## NaCdInCl₆ (P3̄1c)
r2SCAN+rVV10 results
electron mass (in the ab plane): 0.51 m_e
electron mass (along c): 0.53 m_e

## Ac₂CdCl₈ (C2/m)
r2SCAN+rVV10 results
electron mass (along b): 0.61 m_e
electron mass (at 8° from the normal to the bc plane): 0.93 m_e
electron mass (at 8° from c): 3.3 m_e